First-principles data

* CGe$_2$Mn$_2$Y (space group No. 123), antiferromagnetic order between adjacent (001) planes: DFT-PBE electronic density of states near the Fermi level (within about 0.4 eV) 0.672 states/eV per atom, largest atomic spin magnetic moment 0.657 μB, energy relative to the FM-initialized state 3.68 meV per Mn atom
* Ge$_3$HSr$_5$ (space group No. 140), in the Ca$_5$Ge$_3$H lattice: DFT (r2SCAN) (remark: doubtful) electronic density of states near the Fermi level (within about 0.4 eV) 0.447 states/eV per atom
* NbO$_8$V$_2$W (space group No. 44): DFT-PBE electronic density of states near the Fermi level (within about 0.4 eV) 0.460 states/eV per atom, spin polarization near E$_F$ 32.75 %, largest atomic spin magnetic moment 1.677 μB
* Sc2Mo4Al3C3 (space group Cmcm), -1.6% biaxial strain in the (001) plane: DFT (LDA) electronic density of states near the Fermi level (within about 0.4 eV) 0.546 states/eV per atom
* Co$_2$Fe$_6$Ni$_3$Pt (space group No. 6), +2.4% equibiaxial strain in (001), other strain components zero: DFT-PBE electronic density of states near the Fermi level (within about 0.4 eV) 0.963 states/eV per atom, spin polarization near E$_F$ -56.60 %, largest atomic spin magnetic moment 2.765 μB, mean in-plane stress σ$_∥$ (positive = tensile) 8.766 GPa
* TaC (space group P63mc), started as P63mc (form 1): RPBE electronic density of states near the Fermi level (within about 0.4 eV) 0.408 states/eV per atom
* hexagonal ReMo3S8 (space group P-6m2, #187), at 1.5 GPa: GFN1-xTB (tight binding) (remark: doubtful: it relaxed to a cell whose proportions differ from the given one's by over 8%) electronic density of states near the Fermi level (within about 0.4 eV) 0.207 states/eV per atom
* HgSTe$_4$ (space group No. 59): DFT-PBE (remark: doubtful) electronic density of states near the Fermi level (within about 0.4 eV) 0.533 states/eV per atom
* MnWZn (space group No. 40): RPBE electronic density of states near the Fermi level (within about 0.4 eV) 0.962 states/eV per atom
* Hf$_5$N$_6$Ti (space group No. 123), uniaxial ε_[100] = +2%, ε$_⊥$ = 0: AM05 electronic density of states near the Fermi level (within about 0.4 eV) 0.336 states/eV per atom, strain energy E$_s$ 6.660 meV atom⁻¹, uniaxial stress (tension positive) 9.264 GPa
* Nb2CN (space group P4/nmm): DFT (r2SCAN) (remark: doubtful) electronic density of states near the Fermi level (within about 0.4 eV) 0.443 states/eV per atom
* CrN$_4$Nb$_2$W (space group No. 42): LAK electronic density of states near the Fermi level (within about 0.4 eV) 0.228 states/eV per atom, spin polarization near E$_F$ 65.49 %, largest atomic spin magnetic moment 2.370 μB
* AlIn$_3$Pd$_2$ (space group No. 65): AM05 electronic density of states near the Fermi level (within about 0.4 eV) 0.391 states/eV per atom
* La2ScIn9 (space group P-3m1), +3% biaxial strain in the (0001) plane: DFT-PBEsol electronic density of states near the Fermi level (within about 0.4 eV) 0.513 states/eV per atom, mean in-plane stress σ$_∥$ (positive = tensile) 2.667 GPa
* MoPt$_2$Se$_8$Ta (space group No. 187), +1.6% strain applied along the [1$\bar{1}$00] axis: rev-vdW-DF2 electronic density of states near the Fermi level (within about 0.4 eV) 0.552 states/eV per atom, strain energy E$_s$ 1.731 meV atom⁻¹, uniaxial stress (tension positive) 1.607 GPa
* HfPtTi (space group No. 62), under an applied pressure of 10 GPa: DFT-PBE electronic density of states near the Fermi level (within about 0.4 eV) 0.933 states/eV per atom